Computed values

We ran PBE0-D3(BJ) on the gas-phase reaction Ti(iPr)Cl3 → TiCl3 + iPr and found that its Ti-C internuclear distance to the outgoing ligand in the undissociated reactant is 2.029 Å, its Wiberg-Mayer bond order to the leaving group (total) is 0.90, its relaxed bond force constant k_relaxed for the bond that dissociates is 196 N/m, its total Bader charge of the departing ligand in the reactant complex is -0.26 e and its vertical electronic dissociation energy (unrelaxed fragments) is 237 kJ mol⁻¹.
When the gas-phase dissociative ionization e⁻ + SbH2(OEt) → SbH2 + OEt⁺ (rearranged) + 2 e⁻ is calculated with PBE0-D3(BJ)//ωB97X-D3(BJ) (remark: not checked against measurements), the thermochemical threshold at 0 K is 8.95 eV.
We ran LAK + Landauer transport on N guest atoms at the symmetric (11-21)[1-100] tilt boundary of hcp Ru (at interstitial sites, 2.39 atoms nm⁻² of solute) (remark: the same calculation in r2SCAN missed its lab check on pure metals' clean boundaries; may not be converged) and found that its increase in resistance-area product over the clean boundary is 0.112 fΩ m², its resistance–area product (RA) is 0.510 fΩ m², its electron reflection coefficient R (mean) is 44.5 % and its G/A (Landauer) is 0.8722 ×10¹⁵ S/m².
We ran r²SCAN on r²SCAN+rVV10 geometries on the reaction Si-H + H2O → Si-OH + H2 of one molecule with one Si-H bond in a-Si:H supercell of composition H12Si108 (hydrogen atomic fraction 10%) (at one 1.5 Å bond picked as typical, with the attacked Si bonded to 2 H and 2 Si, and the leaving H to 1 Si) (remark: barely checked against measurements; a learned potential made the glass; probably about 0.2 eV too low, to judge by coupled cluster on molecules) and found that its energy barrier relative to the most stable pre-reaction complex at the bond is 1.33 eV.
When an O atom (bonded to 4 In; 3.99 Å from the defect) at an O vacancy (charge 0; the missing O was bonded to 3 In and 1 Zn; nearest metals Zn at 1.7 Å, In at 2.1 Å, In at 2.1 Å, In at 2.6 Å and In at 3.5 Å) in a-In–Ga–Zn–O with cation ratio In:Ga:Zn = 2:1:1 is calculated with r2SCAN (remark: such values missed their lab check; a learned potential made the glass), the nuclear quadrupole coupling constant C_Q of ¹⁷O is 3.10 MHz and the asymmetry parameter η of the electric field gradient tensor is 0.56.
When an In atom (bonded to 5 O; 2.87 Å from the defect) at an O vacancy (charge 0; the missing O was bonded to 3 In; nearest metals In at 1.5 Å, In at 1.9 Å, In at 2.9 Å, In at 3.5 Å and In at 3.7 Å) in a-In–Ga–Zn–O with cation ratio In:Ga:Zn = 4:1:1 is calculated with LAK on r²SCAN geometries (remark: such values missed their lab check, which had only other elements; a learned potential made the glass; the structure isn't a minimum in HSE06), the ¹¹⁵In quadrupolar coupling constant C_Q is 251 MHz.
We ran optB86b-vdW on a parallel bilayer of WS2 sliding from AbA BcB to AbA CaC stacking (at +1% biaxial strain, sites lettered from the bottom, anions in capitals) (remark: not checked against measurements; sensitive to the choice of valence shells) and found that its interlayer binding energy E_b is 24.60 meV Å⁻², its barrier to relative in-plane translation of the layers is 15.16 meV per unit cell, its sliding energy barrier per unit area is 1.709 meV Å⁻² and its maximum interlayer shear stress is 469 MPa.
When Si_Be in α-beryllium oxide (neutral charge state, isotropic average) is calculated with HSE06 (partly with r²SCAN force constants) + T-matrix and Boltzmann transport (remark: the same calculation in r2SCAN missed its lab check), the lattice heat conductivity for 1 × 10¹⁷ defects per cubic centimetre at 300 K is 381 W/m-K, the k_L (300 K, defect conc. 1e18 cm⁻³) is 373 W/m-K, the lattice thermal conductivity κ_l (300 K, 1e19 defects/cm³) is 310 W/m-K, the lattice heat conductivity for 1 × 10²⁰ defects per cubic centimetre at 300 K is 134 W/m-K and the lattice thermal conductivity at 300 K for a defect concentration of 1 × 10²¹ cm⁻³ is 32.7 W/m-K.
We ran binary-encounter-Bethe (BEB) theory on Hartree-Fock orbitals with an ωB97M-V threshold on gaseous V(OMe)3 (name: trimethoxovanadium) (remark: not checked against measurements; Hartree-Fock's electronic state may differ from DFT's) and found that its peak electron-impact total ionization cross section (TICS) is 16.1 Å² and its peak position of the electron-impact ionization cross section is 87 eV.
We ran HISS on Ti_Ge in alpha-germanium (total magnetic moment 0 μB for q = 0 and 1 μB for q = -1) (remark: such values missed their lab check) and found that its photoluminescence linewidth at 0 K for recombination of a conduction-band electron with the defect in charge state 0 is 0.06 eV and its free-to-bound emission linewidth at 0 K (hole capture in charge state -1) is 0.06 eV.
We ran r²SCAN on HSE06 geometries on the O_i–O_i complex in alpha-alumina (q = +2, S = 1, approximate C1 symmetry) and found that its total spin population on the Al atoms is -0.02 electrons and its total spin population on the O atoms is 2.02 electrons.
When a Hf atom (bonded to 4 Cl, and to 2 N of the surface) of intact adsorbed HfCl4 on Si(100)(2×1) with 0.5 ML NH2 and 0.5 ML H paired on each dimer, with NH2 confined to one side of the row (at a coverage of 0.85/nm²) is calculated with r²SCAN ΔSCF on r²SCAN+rVV10 geometries (remark: not checked against measurements; less sure, as electrons probably drifted into a level that the hole pulls down; less sure for a transition metal in a compound), the ΔBE(Hf 4f7/2) vs. gas-phase HfCl4 (reference Hf bonded to 4 Cl) is -3.05 eV and the screening contribution to the Hf 4f7/2 binding energy shift with respect to Hf bound to 4 Cl atoms in gaseous HfCl4 is -1.48 eV.
When N2* dissociation to 2 N* on Mo(110) pre-covered with 23.2 B atoms/nm² (slab cell with a surface area of 1.12 nm²) is calculated with r²SCAN+rVV10//rev-vdW-DF2 (remark: not checked against measurements), the reaction energy E_rxn, non-interacting separate adsorbates is -2.36 eV.
We ran DD-r²SCAN on Li on Zn's site next to Si on Ga's site in InGaZnO4 (P2/m) (with its cations ordered, in its lowest form at each charge) (remark: not checked against measurements) and found that its trap level E_t − E_v (0/1+) is 1.03 eV, its pressure coefficient of ε(+1/0) − E_V is -22 meV/GPa and its linear pressure coefficient of E_CBM − ε(+1/0) is 45 meV/GPa.
When freestanding single-vacancy graphene (one C removed) with one O atom on it is calculated with r²SCAN+rVV10 (remark: barely checked against measurements), the binding energy at the most stable site (relative to the free atom, positive if bound) is 7.58 eV, the energy relative to ½ O2 (at its deepest site) is -4.77 eV and the energy relative to an adatom on the pristine sheet (at its deepest site) is -5.78 eV.
We ran HSE06 on r²SCAN+rVV10 geometries on layered hexagonal phase of ZnO with a beryllium cation fraction of 50%, constrained to stay flat (fully relaxed, single Zn24Be24O48 SQS) (remark: not checked against measurements) and found that its highest occupied level relative to that of the wurtzite phase, aligned at the anions is 0.01 eV and its shift of the conduction band minimum from its wurtzite-phase value, referenced to the anions is -0.05 eV.
We ran scalar-relativistic r²SCAN on an isolated pair of neutral S and Os atoms (lowest electronic state found) and found that its E(HOMO) at a distance of 1.3 Å is -5.00 eV, its E(HOMO) at a distance of 1.4 Å is -4.65 eV, its E(HOMO) at a distance of 1.5 Å is -4.48 eV, its E(HOMO) at a distance of 1.6 Å is -4.41 eV, its E(HOMO) at a distance of 1.8 Å is -5.05 eV and its E(HOMO) at a distance of 2 Å is -5.38 eV.
We ran transition-state theory on HSE06-D3(BJ)//r²SCAN+rVV10 on the reaction [C2H5O]* + MoO2Cl2 → Cl* + [C2H5O]MoO2Cl at a full inhibitor layer of ethanol (bound by EtOH + OH* → C2H5O* + H2O; 4.7 per nm²), less one molecule per cell, on amorphous Ta2O5 film surface with an areal OH density of 4.7/nm² (cell footprint 1.27 nm², gas pressure set to 10 Pa) (remark: not checked against measurements; in the adsorbed product the ligand only bridges to the surface; one patch of a glass that a learned potential made; the slab has a lower form; with estimated vibrations) and found that its Arrhenius activation energy for desorption of the gaseous product at 400 °C is 0.98 eV and its common logarithm of k_des in s⁻¹ for the volatile product at 400 °C is 12.7.
We ran rev-vdW-DF2 on Ru(tmm)(CO)3 adsorbed on Al-terminated RuAl(100) precovered with 1.9 tmm per nm² (1.61 nm² cell, tmm: trimethylenemethane) (remark: this method missed its lab check on clean surfaces) and found that its binding energy to the surface (negative if bound) is -1.49 eV and its coverage-induced change in adsorption energy from the clean surface (positive if weaker) is 0.04 eV.
When atomic Cl adsorbed on a free sheet of graphene (coverage 0.77 per nm²) is calculated with rev-vdW-DF2//r²SCAN+rVV10 (remark: not checked against measurements), the ΔE_ads (negative means binding) is -0.99 eV and the adsorption energy relative to ½ Cl2 is 0.42 eV.
When gaseous Ru(NH2)2 (name: diamidoruthenium) is calculated with PBE0-D3(BJ)//ωB97X-D3(BJ) (remark: not checked against measurements; a ground state's spin is unsure; a structure keeps a stray imaginary mode), the adiabatic electron affinity (AEA) is 1.01 eV.
We ran PBEsol at r²SCAN's lattice on the Ge_Si–O_N complex in beta-silicon nitride (charge -1, Cs symmetry, atom: the defect's O, with 2 Si as neighbours) and found that its highest local vibrational mode (LVM) frequency with only this atom allowed to move is 876 cm⁻¹.
We ran ωB97X-D3(BJ) on gaseous GeH4 (name: germane) and found that its net atomic charge of germanium in the Hirshfeld scheme is 0.23 e and its Hirshfeld charge per H atom is -0.06 e.
When rhombohedral I2La2Te (R-3m, rhombohedral) (r2SCAN-optimized geometry) is calculated with r²SCAN + SOC + Boltzmann transport with a constant mean free path (remark: not checked against measurements; without dispersion, so weakly bound layers or chains may lie too far apart), the Δρ_⊥/ρ_0 (orbital, averaged over three axes, Bλ = 100 T·nm) is 2.5 %, the Δρ_⊥/ρ_0 (orbital, averaged over three axes, Bλ = 1000 T·nm) is 90 %, the longitudinal orbital magnetoresistance Δρ/ρ at Bℓ = 100 T nm, averaged over three axes is 3.7 % and the longitudinal orbital magnetoresistance Δρ/ρ at Bℓ = 1000 T nm, averaged over three axes is 89 %.